Calculated properties

Within r²SCAN+U, YbMn₄Cm₃O₁₂ (Pm, #6) is found to have an Yb 5d orbital occupancy per atom of 1.1, a centre of gravity of the occupied Yb 5d states with respect to the Fermi energy of -4.35 eV, an Yb 4f orbital occupancy per atom of 13.1, a centre of gravity of the occupied Yb 4f states with respect to the Fermi energy of -1.74 eV, a Mn 3d orbital occupancy per atom of 4.9 and a centre of gravity of the occupied Mn 3d states with respect to the Fermi energy of -4.22 eV.